DFT results

With HSE06, we obtain for orthorhombic Mg<sub>2</sub>NaBr<sub>5</sub> in Cmcm a cell volume per atom of 30.0 Å3/atom.
With r²SCAN+rVV10, we obtain for the (100) surface of CsAu in Fm-3m a surface energy γ of 0.17 J m-2.
Calculations on tetragonal Cd<sub>5</sub>MgBa<sub>3</sub>As<sub>6</sub> in I-4m2 (carriers: both) with HSE06 yield a minimum eigenvalue of the electron effective mass tensor at the HSE06 level of 0.21 m0, a HSE06 conduction-band effective mass in the heavy-mass direction of 8.96 m0, an assured electron density-of-states effective mass (HSE06) of 0.48 m0, a HSE06 Fermi surface complexity factor for electrons of 1.9, an assured electron Fermi-surface complexity factor N<sub>v</sub>*K* at the HSE06 level of 1.9 and a minimum same-k energy spacing from the lowest conduction band to the next near the conduction band minimum in HSE06 of 0.07 eV.
With r²SCAN+rVV10, we obtain for trigonal CuCaOI<sub>2</sub> in P-3m1 a cell volume per atom of 25.3 Å3/atom.
Calculations on chalcopyrite SnZnN<sub>2</sub> in I-42d (temperature: 300, grain: 20) with r2SCAN yield a r2SCAN-BTE phonon thermal conductivity at 300 K, maximised over all directions of 51.86 W/(m K), an average lattice thermal conductivity κ<sub>L</sub> at 300 K without isotope scattering (Boltzmann transport equation, r2SCAN) of 55.88 W/(m K), a proportion of heat-carrying phonon scattering due to four-phonon interactions in an r2SCAN BTE calculation at 300 K of 5.0 %, a phonon mean free path at 50% cumulative lattice thermal conductivity at 300 K (BTE, r2SCAN) of 181.8 nm, a r2SCAN phonon thermal conductivity in the a direction at 300 K from Boltzmann transport theory of 46.07 W/(m K) and a r2SCAN lattice thermal conductivity κ<sub>L</sub> in the b direction at 300 K from the phonon Boltzmann equation of 46.07 W/(m K).
With Boltzmann transport at a constant relaxation time (r²SCAN's bands fitted to HSE06's, with spin-orbit coupling), we obtain for LiAuGa2Te4 in I-42m (temperature: 600, bands: hse06, doping: 19) a Seebeck coefficient at 600 K and a hole concentration of 10¹⁹ cm⁻³ in the constant relaxation time approximation of 324 μV/K, a hole conductivity effective mass at 600 K and a carrier concentration of 10¹⁹ cm⁻³ of 0.52 m0, a Fermi surface complexity factor at a hole concentration of 10¹⁹ cm⁻³ and 600 K of 1.3, a maximum p-type power factor at 600 K (τ = 10 fs) of 22.5 μW/(cm K²), a (S²σ)_max for hole doping along the highest-PF axis (CRTA, τ = 10 fs, T = 600 K) of 25.7 μW/(cm K²) and a peak σS² along the most favourable axis relative to σS² along the least favourable axis at equal p-type doping (600 K) of 1.5.
With PBEsol, we obtain for rhombohedral HfMgH<sub>4</sub> in R-3m a cell volume per atom of 8.5 Å3/atom.
With HSE06, on the structure from r²SCAN, we obtain for tetragonal ZnHg<sub>3</sub>Mg<sub>4</sub>Li<sub>8</sub>P<sub>8</sub> in P-4 an ion-clamped dielectric constant from the HSE06 hybrid functional of 8.43.